Computed values

Crystal & Space group & Case & Method & Theoretical E$_g$ (direct) [eV] \\
\hline
C2HgN2S2 & C2/m & at 2 GPa & DD-RSH-CAM & 4.530 \\